Calculated properties

Formula; Functional; Remark; Barrier to chlorine migration by an interstitial or interstitialcy mechanism along [001] [eV]
Cl diffusion along the Σ13 (510)[001] symmetric tilt grain boundary in bcc Mo; GGA-PBEsol; the same calculation in r2SCAN missed its lab check; 1.12